First-principles data

Q: What does GGA-PBEsol give for ordered Sn$_{0.25}$Si$_{0.75}$Pb (space group Amm2) (remark: doubtful: the cell and its end members may not have kept one structure)?
A: The mixing enthalpy with respect to Amm2 Sn$_5$Si$_3$ and Amm2 Pb$_5$Si$_3$ is 30.08 meV atom⁻¹.

Q: What does r²SCAN give for ordered Sn$_{1.5}$Si$_{1.5}$Pb (space group Amm2) (remark: doubtful: the cell and its end members may not have kept one structure)?
A: The mixing enthalpy with respect to Amm2 Sn$_5$Si$_3$ and Amm2 Pb$_5$Si$_3$ is 19.39 meV atom⁻¹.